{"compound": "Ag2HgGeSeTe3", "space_group": "Cm", "system": "(010) surface, 4.4 Å film", "method": "PBEsol", "electron affinity [eV]": 4.01}
{"compound": "monoclinic Ga3NPSb(010) surface", "space_group": "Cm", "system": "5.6 Å slab", "method": "HSE06", "electron affinity [eV]": 4.28}
{"compound": "rhombohedral Cd4ZnO5(11-20) surface", "space_group": "R3m", "system": "7.0 Å slab", "method": "vdW-DF-C09", "electron affinity [eV]": 4.85}
{"compound": "monoclinic YAgSnTe3(010) surface", "space_group": "P21/m", "system": "8.5 Å slab", "method": "r2SCAN", "electron affinity [eV]": 4.16}